DFT results

Task: estimate the HSE06 result for the Ti2Ni2Sn (100) surface (P42/mnm, #136) (film thickness 13.5 Å).
Answer: density of electronic states g(E) within roughly 0.2 eV on either side of the Fermi level 0.416 states/eV per atom

Task: estimate the SOGGA result for Sc3AuGa2 (P4/mmm, #123) (remark: doubtful).
Answer: density of electronic states g(E) within roughly 0.2 eV on either side of the Fermi level 0.795 states/eV per atom

Task: estimate the HISS result for the Ni3CuAl2 (110) surface (P4/mmm, #123) (film thickness 6.1 Å).
Answer: density of electronic states g(E) within roughly 0.2 eV on either side of the Fermi level 0.240 states/eV per atom

Q: What does vdW-DF3-opt1 give for the Cu8Ge (100) surface (I4/mmm, #139) (film thickness 15.3 Å)?
A: The density of electronic states g(E) within roughly 0.2 eV on either side of the Fermi level is 0.287 states/eV per atom.